Simulation summary

crystal; space group; functional; remark; formation energy [eV/atom]
C6Cl2P2S4; P21/c; rVV10; -; 0.05
Ba3LaZn4; #123; SevenNet-0 (machine-learned potential); -; -0.22
Ag2ZnSiS2Te2; #6; PET-MAD-S 1.6 (machine-learned potential); -; -0.36
Li4RuO4; #87; GGA-PBEsol; -; -1.58
Ba8LaYO10; P4; GGA-PBEsol; -; -2.69
Ta5Mn3; P4/mmm; TM; doubtful: it includes the strain energy of another functional's geometry; -0.22
NpH3 (neptunium trihydride); #164; MACE-MPA-0 (machine-learned potential); doubtful; -0.30
Ba2SnTe3; P-3m1; PET-OMat-S (machine-learned potential); -; -1.26
RbMg3CdP3; #25; r²SCAN; -; -0.67
InGa3As3Bi; #160; r2SCAN-L; doubtful: it includes the strain energy of another functional's geometry; -0.21
W2Ta3C5; #166; PET-OMAD-S (machine-learned potential); -; -0.33
LiAgBa2Te2F2; #115; PET-MAD-S 1.6 (machine-learned potential); -; -2.43
Ga3Al5N7P; P3m1; MS1; -; -0.95
La5Si2O12; #12; r2SCAN+rVV10; -; -3.36
CeLi2In; P4/mmm; r²SCAN; -; -0.06
UAuAs2; #129; r²SCAN; -; -0.62